formula	space group	functional	remark	result
SrAgScS3	P21/m	r²SCAN	-	elastic stiffness C44 33.4 GPa; elastic stiffness C55 26.3 GPa; elastic stiffness C66 42.8 GPa; elastic stiffness C15 -12.8 GPa; elastic stiffness C25 3.7 GPa; elastic stiffness C35 4.7 GPa
Sn2SbSe	P4mm, no. 99	r2SCAN+rVV10	-	elastic stiffness C11 102 GPa; elastic stiffness C12 45.3 GPa; elastic stiffness C13 15.9 GPa; elastic stiffness C33 68.1 GPa; elastic stiffness C44 3.5 GPa; elastic stiffness C66 55.2 GPa
C15H13N3	P-1, no. 2	r2SCAN+rVV10	-	elastic stiffness C11 14.1 GPa; elastic stiffness C12 7.5 GPa; elastic stiffness C13 6.6 GPa; elastic stiffness C22 16.0 GPa; elastic stiffness C23 10.3 GPa; elastic stiffness C33 18.4 GPa
Y2PdPt3Al2	P3m1	r²SCAN	-	elastic stiffness C11 204 GPa; elastic stiffness C12 120 GPa; elastic stiffness C13 89.9 GPa; elastic stiffness C33 175 GPa; elastic stiffness C44 50.7 GPa; elastic stiffness C14 0.1 GPa
RbScHBP2O9	P-1, no. 2	r²SCAN	-	elastic stiffness C45 -1.4 GPa; elastic stiffness C46 -5.6 GPa; elastic stiffness C56 -5.2 GPa
orthorhombic CaSiN2	-	r²SCAN	-	elastic stiffness C44 129 GPa; elastic stiffness C55 126 GPa; elastic stiffness C66 53.2 GPa
ScMgZr2O	P4/mmm, no. 123	r²SCAN	-	elastic stiffness C11 162 GPa; elastic stiffness C12 104 GPa; elastic stiffness C13 77.0 GPa; elastic stiffness C33 173 GPa; elastic stiffness C44 72.2 GPa; elastic stiffness C66 40.6 GPa
Ti3GaO	Cmcm, no. 63	r²SCAN	-	elastic stiffness C44 67.9 GPa; elastic stiffness C55 114 GPa; elastic stiffness C66 148 GPa
Ba3FeSn2O9	P-3m1	r2SCAN+U	-	elastic stiffness C11 276 GPa; elastic stiffness C12 93.2 GPa; elastic stiffness C13 81.9 GPa; elastic stiffness C33 278 GPa; elastic stiffness C44 71.5 GPa; elastic stiffness C14 17.6 GPa
Cs3Fe2Cl9	P63/mmc, no. 194	r2SCAN+U+rVV10	-	elastic stiffness C11 31.0 GPa; elastic stiffness C12 12.0 GPa; elastic stiffness C13 7.8 GPa; elastic stiffness C33 33.7 GPa; elastic stiffness C44 7.9 GPa
AgVP2O7	P21/c	r2SCAN+U	-	elastic stiffness C46 -10.0 GPa
La2Ag3Zn	Cm	r²SCAN	-	elastic stiffness C44 16.5 GPa; elastic stiffness C55 17.1 GPa; elastic stiffness C66 17.4 GPa; elastic stiffness C15 6.1 GPa; elastic stiffness C25 9.0 GPa; elastic stiffness C35 6.6 GPa
Y4NS3	Cmmm	r²SCAN	-	elastic stiffness C11 189 GPa; elastic stiffness C12 41.7 GPa; elastic stiffness C13 88.3 GPa; elastic stiffness C22 236 GPa; elastic stiffness C23 34.3 GPa; elastic stiffness C33 202 GPa
V3Si2	P4/mbm, no. 127	r²SCAN	-	elastic stiffness C11 352 GPa; elastic stiffness C12 110 GPa; elastic stiffness C13 106 GPa; elastic stiffness C33 293 GPa; elastic stiffness C44 147 GPa; elastic stiffness C66 140 GPa
Hf3Zr3FeTe2	P-62m, no. 189	r²SCAN	-	elastic stiffness C11 205 GPa; elastic stiffness C12 85.7 GPa; elastic stiffness C13 87.7 GPa; elastic stiffness C33 166 GPa; elastic stiffness C44 83.1 GPa
Pd5Te6	C2/m	r²SCAN	-	elastic stiffness C46 15.6 GPa
BiMnNbO5	P-1	r2SCAN+U	-	elastic stiffness C24 1.9 GPa; elastic stiffness C25 1.4 GPa; elastic stiffness C26 5.5 GPa; elastic stiffness C34 3.4 GPa; elastic stiffness C35 -20.6 GPa; elastic stiffness C36 8.5 GPa
La(H2PO2)3·H2O	P-1, no. 2	r2SCAN+rVV10	-	elastic stiffness C45 -2.5 GPa; elastic stiffness C46 0.2 GPa; elastic stiffness C56 0.1 GPa
C3H10N10O	P-1, no. 2	r2SCAN+rVV10	-	elastic stiffness C24 2.2 GPa; elastic stiffness C25 -5.4 GPa; elastic stiffness C26 2.4 GPa; elastic stiffness C34 -0.7 GPa; elastic stiffness C35 -12.2 GPa; elastic stiffness C36 1.6 GPa
ordered Ba0.2Ca0.8Pd	P4/mmm, no. 123	r²SCAN	-	elastic stiffness C11 83.3 GPa; elastic stiffness C12 38.1 GPa; elastic stiffness C13 43.3 GPa; elastic stiffness C33 87.8 GPa; elastic stiffness C44 20.3 GPa; elastic stiffness C66 25.0 GPa
CuNiF5	P-1, no. 2	r2SCAN+U	-	elastic stiffness C11 163 GPa; elastic stiffness C12 19.0 GPa; elastic stiffness C13 30.4 GPa; elastic stiffness C22 55.3 GPa; elastic stiffness C23 40.8 GPa; elastic stiffness C33 108 GPa
PtGe4	Ccce, no. 68	r²SCAN	-	elastic stiffness C44 52.5 GPa; elastic stiffness C55 78.0 GPa; elastic stiffness C66 63.8 GPa
Bi4V2O11	P1, no. 1	r2SCAN+rVV10	-	elastic stiffness C45 -2.0 GPa; elastic stiffness C46 -6.9 GPa; elastic stiffness C56 2.0 GPa
LiLa(CO3)2	C2/c, no. 15	r²SCAN	-	elastic stiffness C44 41.2 GPa; elastic stiffness C55 44.5 GPa; elastic stiffness C66 46.5 GPa; elastic stiffness C15 21.3 GPa; elastic stiffness C25 7.6 GPa; elastic stiffness C35 21.9 GPa
CrP2O6	C2/c	r2SCAN+U	elastically unstable	elastic stiffness C11 116 GPa; elastic stiffness C12 70.9 GPa; elastic stiffness C13 39.4 GPa; elastic stiffness C22 99.7 GPa; elastic stiffness C23 35.4 GPa; elastic stiffness C33 201 GPa
Np2Cl8F	P-1, no. 2	r2SCAN+rVV10	-	elastic stiffness C45 3.7 GPa; elastic stiffness C46 -3.4 GPa; elastic stiffness C56 -2.9 GPa
MgInGaF6	P312, no. 149	r²SCAN	-	elastic stiffness C11 85.1 GPa; elastic stiffness C12 42.9 GPa; elastic stiffness C13 25.7 GPa; elastic stiffness C33 45.7 GPa; elastic stiffness C44 10.3 GPa; elastic stiffness C15 3.7 GPa
NaBC6H3F5	P21, no. 4	r2SCAN+rVV10	-	elastic stiffness C11 30.5 GPa; elastic stiffness C12 16.1 GPa; elastic stiffness C13 15.6 GPa; elastic stiffness C22 25.2 GPa; elastic stiffness C23 16.0 GPa; elastic stiffness C33 25.1 GPa
Li4CrSbO6	C2, no. 5	r2SCAN+U	-	elastic stiffness C46 -22.5 GPa
ScTiCo2Sb2	Pmn21, no. 31	r²SCAN	-	elastic stiffness C11 208 GPa; elastic stiffness C12 104 GPa; elastic stiffness C13 75.0 GPa; elastic stiffness C22 209 GPa; elastic stiffness C23 75.9 GPa; elastic stiffness C33 237 GPa
beta-Sn2P2O7	P-1	r²SCAN	-	elastic stiffness C24 3.5 GPa; elastic stiffness C25 -2.7 GPa; elastic stiffness C26 -9.0 GPa; elastic stiffness C34 -4.3 GPa; elastic stiffness C35 -8.6 GPa; elastic stiffness C36 -5.3 GPa
Sc2HfRh4Zn	R-3m	r²SCAN	-	elastic stiffness C11 263 GPa; elastic stiffness C12 126 GPa; elastic stiffness C13 122 GPa; elastic stiffness C33 263 GPa; elastic stiffness C44 64.5 GPa; elastic stiffness C14 -2.2 GPa